Simulation summary

| Crystal | Space group | Case | Theory | Mean lattice thermal conductivity at 300 K by the Boltzmann equation in a learned potential [W/(m K)] | Lattice thermal conductivity in its best direction at 300 K by the Boltzmann equation in a learned potential [W/(m K)] | Lattice thermal conductivity in its worst direction at 300 K by the Boltzmann equation in a learned potential [W/(m K)] | Ratio of the best direction's lattice thermal conductivity to the worst's at 300 K by the Boltzmann equation in a learned potential | Mean lattice thermal conductivity with one isotope of each element at 300 K by the Boltzmann equation in a learned potential [W/(m K)] | Mean width of the phonons, as a share of their frequency, at 300 K by the Boltzmann equation in a learned potential [%] | experiment |
|---|---|---|---|---|---|---|---|---|---|---|
| CaMgSi2O6 | C2/c, monoclinic | temperature: 300 | Boltzmann equation in PET-OMat, on a structure that the potential relaxed and DFT didn't | 6.02 | 8.78 | 4.56 | 1.93 | 6.07 | 1.61 | thermal conductivity = 5.02 W/(m K) (diopside, polycrystal, 298 K) |
| zinc gallium telluride ZnGa2Te4 | I-4, tetragonal | temperature: 300 | Boltzmann equation in PET-MAD, on a structure that the potential relaxed and DFT didn't | 6.13 | 6.80 | 5.79 | 1.17 | 6.30 | 0.80 | - |
| calcium telluride CaTe | Fm-3m, cubic | temperature: 300 | Boltzmann equation in PET-MAD, on a structure that the potential relaxed and DFT didn't | 8.36 | 8.36 | 8.36 | 1.00 | 8.65 | 1.69 | - |
| Ag2FeSnS4 | I-42m | temperature: 300 | Boltzmann equation in PET-OMat, on a structure that the potential relaxed and DFT didn't | 1.53 | 1.67 | 1.27 | 1.32 | 1.54 | 4.27 | - |
| β-Sr2SiO4 | - | temperature: 300 | Boltzmann equation in PET-MAD, on a structure that the potential relaxed and DFT didn't | 1.59 | 2.13 | 1.12 | 1.91 | 1.60 | 3.61 | - |
| Sr2Si5N8 | Pmn21 | temperature: 300 | Boltzmann equation in PET-MAD, on a structure that the potential relaxed and DFT didn't | 3.94 | 4.73 | 3.52 | 1.34 | 3.98 | 1.84 | - |
| BeCdGe2As4 | I-4, tetragonal | temperature: 300 | Boltzmann equation in PET-MAD, on a structure that the potential relaxed and DFT didn't | 13.55 | 14.52 | 11.62 | 1.25 | 14.02 | 0.55 | - |
| NbO(AsO4) | P4/n, tetragonal | temperature: 300 | Boltzmann equation in PET-MAD, on a structure that the potential relaxed and DFT didn't | 9.52 | 10.97 | 6.61 | 1.66 | 9.53 | 1.31 | - |
| Ca4HfO6 | R-3c | temperature: 300 | Boltzmann equation in PET-MAD, on a structure that the potential relaxed and DFT didn't | 2.23 | 3.15 | 1.77 | 1.78 | 2.23 | 5.57 | - |
| La2O2S | P-3m1, trigonal | temperature: 300 | Boltzmann equation in PET-MAD, on a structure that the potential relaxed and DFT didn't | 9.27 | 9.86 | 8.10 | 1.22 | 9.30 | 1.80 | thermal conductivity = 0.05 W/(cm K) (hexagonal, single crystal) |
| Y2O2(O2) | C2/m, monoclinic | temperature: 300, grain: 20 | Boltzmann equation in PET-MAD, on a structure that the potential relaxed and DFT didn't | 17.18 | 18.77 | 14.56 | 1.29 | 17.19 | 1.19 | - |
| zircon ScVO4 | - | temperature: 300 | Boltzmann equation in PET-MAD, on a structure that the potential relaxed and DFT didn't | 4.04 | 4.57 | 3.78 | 1.21 | 4.05 | 3.75 | - |